Crystal; Case; Functional; Remark; ⁹¹Zr quadrupole coupling constant CQ [MHz]
monoclinic ZrO₂; Os_Zr defect, charge -3, spin 1/2, about C1 symmetry, nucleus: Zr with 7 O at 2.10 to 2.25 Å, 2.9 Å from the atom with the most spin; PBEsol on HSE06 geometries; "not checked against measurements; this charge is never the stable one"; -29.0